Simulation summary

reaction Ru(acac)2(CO)2* → Ru(CH3C(O)CC(CH3)O)(acac)(CO)2* + H* on Al-terminated RuAl(100) precovered with 11.2 H per nm², 1.61 nm² cell, acac: acetylacetonate | harmonic transition-state theory on optB88-vdW//rev-vdW-DF2 (remark: the same calculation in rev-vdW-DF2 missed its lab check on clean surfaces' barriers; the barrier may be far too high, as the path may not begin at the reactant's lowest pose; any barrier to entering the layer is left out; may be too fast, as any rise to the separated fragments isn't counted) | log10 of the reaction probability per collision from the gas (300 °C, if the layer doesn't block it): 0.0
CH₃OH* dissociation to CH₃O* + H* on N(CH₃)₂/Mo(110) with 4.5 N(CH₃)₂ species/nm², supercell area of 1.12 nm² | harmonic transition-state theory on rev-vdW-DF2 (remark: this method missed its lab check on clean surfaces' barriers; the layer rearranges into a higher form than its reference, and a lower one may exist; any barrier to entering the layer is left out) | log10 of the reaction probability per collision from the gas (300 °C, if the layer doesn't block it): -2.4
dissociation of adsorbed CH₃OH into CH₂OH* and H* on Rh(111) bearing 1.3 hexafluoroacetylacetonate per nm², 1.57 nm² cell, hfac: hexafluoroacetylacetonate | harmonic transition-state theory on r2SCAN+rVV10//rev-vdW-DF2 (remark: the same calculation in rev-vdW-DF2 missed its lab check on clean surfaces' barriers; any barrier to entering the layer is left out; the slab's lower magnetic state isn't used) | log10 of the reaction probability per collision from the gas (300 °C, if the layer doesn't block it): 0.0
bond scission step NiCl₂* → NiCl* + Cl* on the Ni/Si-terminated (111) facet of NiSi at an initial coverage of 5.2 I* per nm², supercell area of 1.16 nm² | harmonic transition-state theory on optB88-vdW//rev-vdW-DF2 (remark: the same calculation in rev-vdW-DF2 missed its lab check on clean surfaces' barriers; the barrier may be too high, as the path starts above the reactants' lowest state; the saddle has no imaginary mode on a rigid slab; the layer rearranges into a higher form than its reference, and a lower one may exist; any barrier to entering the layer is left out; the saddle is mainly another motion than the bond's breaking) | log10 of the reaction probability per collision from the gas (300 °C, if the layer doesn't block it): 0.0
the reaction Ru(dmbd)(CO)3* → Ru(dmbd)(CO)2* + CO* on Ru(10-15) precovered with 1.2 dmbd per nm², 1.69 nm² cell, dmbd: 2,3-dimethylbutadiene | harmonic transition-state theory on rev-vdW-DF2 (remark: this method missed its lab check on clean surfaces' barriers; only an estimate, as no saddle converged; may be too fast, as any rise to the separated fragments isn't counted) | log10 of the reaction probability per collision from the gas (300 °C, if the layer doesn't block it): 0.0
reaction Ni(CH2CHCH2)(Cp)* → Ni(CH2CCH2)(Cp)* + H* on Ni-terminated δ-Ni2Si(100) (axes b < a < c) precovered with 7.6 H per nm², supercell area of 1.05 nm² | harmonic transition-state theory on RPBE//rev-vdW-DF2 (remark: the surface itself rearranges; the layer rearranges into a higher form than its reference, and a lower one may exist; only an estimate, as no saddle converged; may be too fast, as any rise to the separated fragments isn't counted) | log10 of the reaction probability per collision from the gas (300 °C, if the layer doesn't block it): -16.2
IrCl₃(ads) → IrCl₂(ads) + Cl(ads) on Ir(111) at a B precoverage of 21.3 nm⁻², supercell area of 1.03 nm² | harmonic transition-state theory on RPBE//rev-vdW-DF2 (remark: the barrier may be too high, as the path starts above the reactants' lowest state; the saddle has no imaginary mode on a rigid slab; the surface itself rearranges; the search may have missed a lower arrangement of the layer; may be too fast, as any rise to the separated fragments isn't counted) | log10 of the reaction probability per collision from the gas (300 °C): 0.0
the reaction C2H2* → 2 CH* on Ru/Si-terminated CsCl-type RuSi(110) precovered with 14.4 Si per nm², 0.97 nm² cell | harmonic transition-state theory on optB88-vdW//rev-vdW-DF2 (remark: the same calculation in rev-vdW-DF2 missed its lab check on clean surfaces' barriers; the barrier may be too high, as the path starts above the reactants' lowest state; the surface itself rearranges) | log10 of the reaction probability per collision from the gas (300 °C): -0.4
dissociation of adsorbed Co(CH₂CHCH₂)(CO)₃ into adsorbed Co(CH₂CHCH₂)(CO)₂ and CO on Si-terminated CoSi₂(111) with 8.1 preadsorbed H atoms per nm², supercell area of 1.49 nm² | harmonic transition-state theory on r2SCAN+rVV10//rev-vdW-DF2 (remark: the same calculation in rev-vdW-DF2 missed its lab check on clean surfaces' barriers; the layer has a lower arrangement that the search missed; any barrier to entering the layer is left out; may be too fast, as any rise to the separated fragments isn't counted) | log10 of the reaction probability per collision from the gas (300 °C, if the layer doesn't block it): 0.0
Br loss from MoO₂Br₂* to give MoO₂Br* and Br* on the Si-terminated (110) facet of Mo₃Si already carrying 11.8 O adatoms per nm², supercell area of 1.35 nm² | harmonic transition-state theory on rev-vdW-DF2 (remark: this method missed its lab check on clean surfaces' barriers; the layer has a lower arrangement that the search missed; the saddle has no imaginary mode on a rigid slab; the surface itself rearranges; the layer rearranges into a higher form than its reference, and a lower one may exist; any barrier to entering the layer is left out) | log10 of the reaction probability per collision from the gas (300 °C, if the layer doesn't block it): 0.0
H loss from Ta(CH₃)₃Cl₂* to give Ta(CH₂)(CH₃)₂Cl₂* and H* on the Si-terminated (101̄2) facet of TaSi₂ already carrying 17.7 Ta adatoms per nm², supercell area of 1.53 nm² | harmonic transition-state theory on r2SCAN+rVV10//rev-vdW-DF2 (remark: the same calculation in rev-vdW-DF2 missed its lab check on clean surfaces' barriers; the layer has a lower arrangement that the search missed; may be too fast, as any rise to the separated fragments isn't counted) | log10 of the reaction probability per collision from the gas (300 °C): 0.0
reaction SiH3N(CH3)2* → N(CH3)2* + SiH3* on Si-terminated IrSi(011) (axes b < a < c) precovered with 3.8 N(CH3)2 per nm², supercell area of 1.57 nm² | harmonic transition-state theory on RPBE//rev-vdW-DF2 (remark: the layer rearranges into a higher form than its reference, and a lower one may exist; any barrier to entering the layer is left out; only an estimate, as no saddle converged; may be too fast, as any rise to the separated fragments isn't counted) | log10 of the reaction probability per collision from the gas (300 °C, if the layer doesn't block it): -23.5
bond scission step SiH₂I₂* → SiHI₂* + H* on the Co/Si-terminated (100) facet of CoSi at an initial coverage of 8.5 Cl* per nm², supercell area of 1.17 nm² | harmonic transition-state theory on optB88-vdW//rev-vdW-DF2 (remark: the same calculation in rev-vdW-DF2 missed its lab check on clean surfaces' barriers; the layer rearranges into a higher form than its reference, and a lower one may exist) | log10 of the reaction probability per collision from the gas (300 °C, if the layer doesn't block it): -18.8
the reaction Al(CH3)2Cl* → Al(CH3)2* + Cl* on Al/Co-terminated CoAl(110) precovered with 6.6 CO per nm², 0.91 nm² cell | harmonic transition-state theory on rev-vdW-DF2 (remark: this method missed its lab check on clean surfaces' barriers; any barrier to entering the layer is left out; may be too fast, as any rise to the separated fragments isn't counted) | log10 of the reaction probability per collision from the gas (300 °C, if the layer doesn't block it): -2.6